Computed values

GaTa₂C MAX phase, uniaxial ε_[1-100] = +2.4%, ε_⊥ = 0 by r²SCAN+SOC => calculated band gap 0.00 eV
cubic double perovskite NbAlSr₂O₆, +1% (110) biaxial strain by DD-r²SCANH => calculated min. direct gap 5.386 eV
PdZr₂H₂ (space group I4/mmm) by DFT-PBEsol => calculated band gap 0.00 eV
CaCu5Si (space group P4/mmm) by DFT-r2SCAN => average volume per atom 14.9 Å3/atom
HfSe₂ (space group R-3m) by rev-vdW-DF2 => average volume per atom 25.9 Å3/atom
InLuLiCa (space group F-43m) by DFT-r2SCAN => density ρ 5.382 g/cm³, avg. NN distance r_NN 3.232 Å, a-axis lattice constant 7.463 Å, mean Lu-site bond distance (CN = 8) 3.232 Å
NaGeN (space group P6₃mc) by r²SCANh => calculated min. direct gap 3.075 eV
In₂Zn₂CdO₆ (space group R3m) by DSH => calculated min. direct gap 2.986 eV
BiBa₄Te₂I (space group I4/mmm) by DFT-PBEsol => Debye temperature from elastic wave velocities 158.7 K
Heusler SnPd₂Hf by DFT-PBEsol (remark: without LO-TO splitting) => highest Γ-point phonon frequency 147 cm^-1
In₄GeBi₂S (space group I-42m) by DFT-r2SCAN => average volume per atom 33.0 Å3/atom
VP (space group I4₁md) by PBEsol+DMFT => maximum long-time d-shell magnetic moment in the paramagnetic phase 0.030 Bohr magnetons, instantaneous d-shell moment (maximum over sites) 1.825 Bohr magnetons, ratio of the quasiparticle effective mass to the band mass 1.194
RuSrBa₂S₆ (space group I4/m) by DFT-PBEsol => mean density of states in a window of roughly ±0.2 eV centred on E_F 0.534 states/eV per atom, spin polarization near the Fermi level -24.73 %, maximum spin magnetic moment on a single atom 0.347 Bohr magnetons
PtCo₂Mn₉ (space group P-3m1) by AM05 (remark: doubtful: it includes the strain energy of another functional's geometry) => ΔE_mix vs. Pm-3m Mn₃Co and Pm-3m Mn₃Pt 15.09 meV/atom
ZnHf₄C₂S (space group P-6m2) by DFT-PBEsol => calculated band gap 0.00 eV
Tl₂TeS₄ (space group I4/m) by EV93 (remark: doubtful) => effective mass of electrons 0.75 mₑ